compound & symmetry & method & remark & mixing energy relative to Cs$_{4}$SnGeCl$_{12}$ and Cs$_{4}$SnGeI$_{12}$ in the R-3m structure [meV atom⁻¹] \\
\hline
Cs$_{4}$SnGeI$_{11}$Cl & Cm & LDA & doubtful: it includes the strain energy of another functional's geometry & 7.607 \\